Ba2CoAlO5 [Imma] by PBE+U -> mean atomic volume 14.0 Å3/atom
GeSe (germanium monoselenide) [P6_3mc, hexagonal] by r2SCAN+rVV10 -> computed band-gap energy 1.00 eV; vs experiment: GeSe (orthorhombic distorted rocksalt, Pnma): band gap = 1.1 eV
GaB3N3P [Pmm2, orthorhombic] by GLLB-SC (remark: doubtful) -> electron band mass 0.65 m_e
Pb2SnTiO6 [P4mm, tetragonal] by PBEsol+U -> computed band-gap energy 2.27 eV